{"formula": "Zr3NbMg2C2", "sg": "P-3m1", "case": "P3m1 order with 0% unlike pairs", "xc": "OFR2", "density of states within about 0.4 eV of the Fermi level [states/eV per atom]": 0.691}
{"formula": "Al5P2Sb3", "sg": "Imm2", "xc": "MACE-MPA-0 (machine-learned potential)", "shear modulus (Hill average) [GPa]": 30.34, "Young's modulus (Hill average) [GPa]": 78.96, "Poisson's ratio (Hill average)": 0.301, "Vickers hardness (empirical estimate) [GPa]": 4.582, "longitudinal speed of sound in a polycrystal [km/s]": 5.418, "transverse speed of sound in a polycrystal [km/s]": 2.890}
{"formula": "Mg2ZrMnN4", "sg": "P2/m", "xc": "r2SCAN meta-GGA", "magnetic moment [μB per atom]": 0.38}
{"formula": "In2Ga3Al3As8", "sg": "P3m1", "xc": "GW (G0W0@HSE06)", "calculated smallest direct gap [eV]": 1.522}
{"formula": "strontium tin oxide", "sg": "Imma", "xc": "GLLB-SC", "electron effective mass [electron masses]": 0.34}
{"formula": "Sr3Zn2Sn2", "sg": "Immm", "case": "+1.5% biaxial strain in the (001) plane", "xc": "r2SCAN meta-GGA", "longest distance from Zn to its first shell of neighbours [Å]": 2.708, "strain normal to the (001) plane [%]": -0.919}
{"formula": "LaAlSe2", "sg": "Cm", "case": "at 6 GPa", "xc": "MS2", "onset of strong absorption (10 per μm) [eV]": 1.321, "reflectance at 589 nm [%]": 45.10, "refractive index at 589 nm": 4.207, "extinction coefficient at 589 nm": 1.882, "refractive index at 193 nm": 1.987, "extinction coefficient at 193 nm": 2.241}
{"formula": "ordered CoGa0.8Al0.2", "sg": "P4/mmm", "xc": "PET-OMat-S (machine-learned potential)", "lowest optical phonon at the zone centre (negative if imaginary) [cm⁻¹]": 79.08}